With r²SCAN, we obtain for Ca2Rh3ZnGe4 in P-4m2 an unscreened Drude plasma frequency ħω_p of 4.62 eV, a minimum unscreened ħω_p over polarizations of 3.39 eV, a lowest bulk plasmon energy of 14.98 eV, a −ε′/ε″ (633 nm) of 0.91, an absorptance averaged over the solar spectrum in the opaque limit of 33 % and a visible light transmittance of a 10 nm film of 42 %. Calculations on Sc2CrTeO8 in Cmmm with r²SCAN yield a mean net atomic charge of Sc from Bader analysis of 2.14 e, a mean net atomic charge of Cr from Bader analysis of 2.10 e, a mean net atomic charge of Te from Bader analysis of 3.46 e and a mean net atomic charge of O from Bader analysis of -1.23 e. Calculations on BiY2Rb3Se6 in C2/m with r2SCAN+rVV10 yield a mean net atomic charge of Rb from Bader analysis of 0.79 e, a mean net atomic charge of Y from Bader analysis of 1.98 e, a mean net atomic charge of Bi from Bader analysis of 1.21 e and a mean net atomic charge of Se from Bader analysis of -1.25 e. With r²SCAN, we obtain for Zn2RuY2 in C2/m an average QTAIM atomic volume of Y of 17.3 Å3, an average QTAIM atomic volume of Ru of 25.7 Å3 and an average QTAIM atomic volume of Zn of 22.3 Å3. Calculations on InSc2Te4 in Cmcm with r2SCAN+rVV10 (remark: metallic, and in good metals electrons carry most of the heat) yield a B/G of 2.16, a longitudinal sound velocity of 3.67 km/s, a transverse sound velocity of 1.96 km/s, an average speed of sound of 2.19 km/s, a Debye temperature of 211 K and a glass limit of κ_lat of 0.44 W/m·K. With r2SCAN+rVV10 shifted to the HSE06 gap, we obtain for Ba2CdSe3 in Pnma a calculated offset of the absorption onset above the band gap of 0.09 eV, a direct-transition absorption onset at α = 10 × 10⁴ cm⁻¹ of 3.38 eV, a direct contribution to the absorption coefficient at 589 nm of 0.00 per μm and an ideal solar cell efficiency η (thickness L = 0.5 μm, direct absorption) of 9.0 %. Calculations on AuCuPt2 in C2/m with r²SCAN (remark: metallic, and in good metals electrons carry most of the heat) yield a B/G of 3.73, a longitudinal sound velocity of 4.01 km/s, a transverse sound velocity of 1.78 km/s, an average speed of sound of 2.01 km/s, a Debye temperature of 243 K and a glass limit of κ_lat of 0.69 W/m·K. Calculations on C4S3Cl4 in P-1 with r2SCAN+rVV10 shifted to the HSE06 gap yield a direct-transition absorption onset at α = 1 × 10⁴ cm⁻¹ of 3.05 eV, a calculated offset of the absorption onset above the band gap of 0.12 eV, a direct-transition absorption onset at α = 10 × 10⁴ cm⁻¹ of 3.39 eV, a direct contribution to the absorption coefficient at 589 nm of 0.00 per μm and an ideal solar cell efficiency η (thickness L = 0.5 μm, direct absorption) of 3.9 %.